Calculations on adsorbed BH<sub>3</sub> on clean NiAl(110) (1.08 intact molecules per nm²) with rev-vdW-DF2 yield a shortest bond from adsorbate B to surface Ni of 2.15 Å.